Simulation summary

With rev-vdW-DF2, we obtain for solid Ga(PEt3)Cl3 (molecular crystal, space group P21/c, 4 formula units per primitive cell) a mean Ga–Cl bond distance of 2.207 angstrom, a mean Ga–P bond distance of 2.360 angstrom, a shortest non-bonded Cl...H distance between molecules of 2.66 angstrom, a shortest nonbonded C...C distance between molecules of 3.41 angstrom, a shortest non-bonded C...H distance between molecules of 2.85 angstrom and a shortest non-bonded Ga...C distance between molecules of 4.29 angstrom.

Calculations on the activated complex in the gas-phase protolytic reaction between SiBr₄ and HCOOH that yields SiBr₃OCHO and HBr (reaction path with 2S+1 = 1) with ωB97X-D3(BJ) yield an interatomic distance R(H-Br) of the incipient bond of 1.77 angstrom and a MBO of the forming H–Br bond of 0.47.

With B3LYP-D4/C-PCM, we obtain for the third transition state in the aqueous cleavage of the Si-N bond of Si(NH2)3-NHSi(OH)3 (a cluster model of silicon nitride) by acid hydrolysis with H3O⁺ (3 further explicit waters, etchant at 1 mol/L, associative path; at this point: 2 H transfers) a Si–N distance to the leaving group of 1.746 angstrom and an imag. freq. (abs. value) of 1081 cm-1.

With CCSD(T) with measured sublimation enthalpies and rev-vdW-DF2's formation energy of the solid, we obtain for the reaction 3 IrH(PF3)4(g) + 5 SiH4(g) → Ir3Si5(s) + 12 PF3(g) + 23/2 H2(g) a ΔrH(298 K) of 1.47 eV.

Calculations on adsorption structure of RuO₄ on dehydrated a-SiO₂ bearing 1.4 free OH nm⁻² and strained, surface-exposed silicon atoms (molecular adsorption, coverage 0.69 nm⁻²) with r²SCAN+rVV10 (remark: one small patch, and a learned potential made the glass; the surface is metastable, as it has a lower form) yield a shortest Ru(adsorbate)-O(surface) bond length of 2.29 angstrom, a shortest O(adsorbate)-Si(surface) bond length of 1.75 angstrom and a largest adsorption-induced change in Ru-O bond length of 0.122 angstrom.

Calculations on the reaction Rh(C2H4)(acac)* → Rh(acac)* + C2H4* on Rh(211) (acac: acetylacetonate) with r²SCAN+rVV10//rev-vdW-DF2 (remark: the same calculation in rev-vdW-DF2 missed its lab check; the slab's lower magnetic state isn't used) yield an energy barrier for the surface reaction from the adsorbed initial state of 0.37 eV.

Calculations on an O vacancy (charge +1; the missing O was bonded to 1 Ga and 2 Zn; nearest metals Ga at 1.8 Å, Zn at 2.1 Å, Zn at 2.1 Å, Zn at 3.2 Å and Zn at 3.5 Å) in amorphous InGaZnO4 (cooled at 3 K/ps) with LAK on r²SCAN geometries (remark: not checked against measurements; a learned potential made the glass; this form is never the stable one in HSE06) yield an RMS field spread σB of the whole In, Ga and H EPR hyperfine pattern about its center of gravity of 93.8 mT, a root-mean-square width of the entire electron spin resonance spectrum arising from indium, gallium and hydrogen hyperfine interactions (neglecting the nucleus that broadens it most) of 9.1 mT and a participation ratio (PR) of the spin density as a fraction of a roughly 170-atom cell of 0.035.

With r2SCAN, we obtain for interstitial C at the asymmetric 40.5° grain boundary (5 -14 3)/(-5 -13 6) (Σ23) in bcc Mo (site ranked 3 of 82 from the most stable by a learned potential, 0.66 solute atoms per nm²) a min. C-Mo interatomic distance, d_min of 2.06 angstrom, a QTAIM (Bader) atomic charge of the C solute of -1.53 e and a Voronoi volume of the C solute of 9.7 Å3.

Calculations on the aqueous cleavage of the Si-Sb bond of SiH2(OH)-SbH2 (a cluster model of antimony-doped silicon) by HF2⁻ (3 further explicit waters, etchant at 1 mol/L, associative path) with PBE0-D3(BJ)/SMD//B3LYP-D4 (remark: this method missed its lab check; the change with temperature is unreliable; the vibrations don't confirm a saddle) yield a log10 k (Eyring, per bond, k in s⁻¹, 80 °C, 1 M etchant) of 4.0.

Calculations on gaseous LaO(OH)⁻ (doublet, anion of: hydroxooxolanthanum) with ωB97X-D3(BJ) yield a zero-point energy of 0.373 eV.

With HSE06, we obtain for substitutional N in α-Ge (at the measured lattice, charge 0, spin 1/2, about C3v symmetry, nucleus: Ge with 4 Ge at 2.45 to 2.48 Å, 4.21 Å from the atom with the most spin, mean of 3 alike) (remark: probably depends on the cell's size; sensitive to the k-mesh) a ∫(ρ↑ − ρ↓) dV over the atom's Voronoi cell of 0.009 electrons, a PAW-sphere s spin population of the atom of 0.001 electrons and a net p-electron spin within the atom's projector augmented-wave sphere of 0.004 electrons.

With ωB97M-V/SMD//B3LYP-D4, we obtain for the aqueous oxidation of the Ge-Ge bond of GeH2F-GeH3 (a cluster model of germanium) by H2O2 (3 further explicit waters, etchant at 1 mol/L, multistep oxidation) (remark: this method missed its lab check; in ωB97M-V/SMD it lies below a neighboring minimum, so is no barrier from that side) a Gibbs free energy of the first transition state (Ge-O bond formation and 2 H transfers) relative to the separated reactants at 25 °C of 69.3 kJ/mol.

With r²SCAN+rVV10, we obtain for the reaction pyrrole → NC4H4* + H* (by N-H scission) on clean Cu(111) (0.88 nm² supercell) (remark: this method missed its lab check on barriers) a surface reaction barrier starting from the adsorbed state of 1.14 eV and a ΔETS (vs. separated reactants) of 0.24 eV.

With transition-state theory on rev-vdW-DF2//r²SCAN+rVV10, we obtain for bis(cyclopentadienyl)dihydridomolybdenum adsorbed on clean W(110) (1.13 nm² supercell) (remark: this method missed its lab check on desorption; the adsorbed molecule has a nearly broken bond) an Arrhenius activation energy for molecular desorption (250 °C) of 4.92 eV, a log10 k_des (k_des in s⁻¹) for desorption of the intact molecule at 150 °C of -40.1, a log10 k_des (k_des in s⁻¹) for desorption of the intact molecule at 250 °C of -28.9, a log10 k_des (k_des in s⁻¹) for desorption of the intact molecule at 350 °C of -21.3 and a log10 k_des (k_des in s⁻¹) for desorption of the intact molecule at 450 °C of -15.9.

With r2SCAN, we obtain for V_O in amorphous In-Ga-Zn-O (In:Ga:Zn = 5:1:6 at. ratio) (site average, O bonded to 2×In + 1×Zn) (remark: a learned potential made the glass; not checked against measurements) an energy offset from the mean O site, q = +2 of -0.04 eV.

Calculations on bis(ethylcyclopentadienyl)ruthenium adsorbed on a full inhibitor layer of 1,3-dimethylimidazol-2-ylidene (bound by IMe → C5H7N2* + ½ H2; 3.8 per nm²) on clean Ru(0001) (1.57 nm² supercell) with r²SCAN+rVV10 yield a nearest-neighbour distance from the molecule's Ru to inhibitor H of 3.04 angstrom, an elevation of the precursor's Ru above the highest non-hydrogen atom of the undisturbed layer of 2.9 angstrom and a net charge of the adsorbed molecule by Bader charge analysis of 0.00 e.